r2SCAN, of the electrons alone, at long wavelengths predicts that BaCu2Se2 in Pnma has a refractive index of 3.000 and a birefringence Δn of 0.210.
r2SCAN, of the electrons alone, at long wavelengths predicts that Cs2KP in P63/mmc has a refractive index of 2.570 and a birefringence Δn of 0.029.
r2SCAN, of the electrons alone, at long wavelengths gives AlRb6Sb3 in P21/m a refractive index of 2.471 and a birefringence Δn of 0.394.
r2SCAN, of the electrons alone, at long wavelengths gives Cu3NaS2 in C2/m a refractive index of 2.838 and a birefringence Δn of 0.578.
r2SCAN, of the electrons alone, at long wavelengths gives LuO6Sr2Ta in P21/c a refractive index of 2.029 and a birefringence Δn of 0.009.
Measurements on CCuN (phase not stated) find a refractive index of 1.73 (at 589 nm, least principal value). r2SCAN, of the electrons alone gives high-temperature CCuN a refractive index of 1.960 and a birefringence Δn of 0.666.
r2SCAN, of the electrons alone predicts that Be3O2F2 in Cmc21 has a refractive index of 1.538 and a birefringence Δn of 0.055.
r2SCAN, of the electrons alone predicts that Cl2Sn in P21/c has a refractive index of 2.062 and a birefringence Δn of 0.068.
r2SCAN, of the electrons alone, at long wavelengths gives Ra3BaO4 in P-6m2 a refractive index of 2.030 and a birefringence Δn of 0.018.
r2SCAN, of the electrons alone, at long wavelengths predicts that ordered Rb0.5K1.5O in P-4m2 has a refractive index of 1.737 and a birefringence Δn of 0.001.